MoWO₆ [P4mm, #99], (110)-plane biaxial strain: +2.4%, cell clamped out of plane | WC | average in-plane stress (tensile positive): 8.525 GPa
CuAu-ordered Ga₂SbAs [P4̄m2, #115] | r²SCAN | mean atomic volume: 26 Å³ per atom
KNaLi₂Se₂ [P4mm, #99] | PBE | elastic constant C33: 25.77 GPa | elastic constant C44: 12.68 GPa | Poisson's ratio ν_H in the Hill approximation: 0.261 | longitudinal sound velocity v_l (polycrystalline): 3.859 km/s | shear sound speed (polycrystalline): 2.194 km/s | Debye characteristic temperature from elastic data: 255.4 K
rutile SnO2 [P42/mnm], +1.5% uniaxial strain along [001] | HSE06@PBE | calculated smallest valence-to-conduction band gap at the same k-point: 2.615 eV; vs expt.: unstrained SnO2 (P42/mnm): band gap = 3.6 eV (bulk)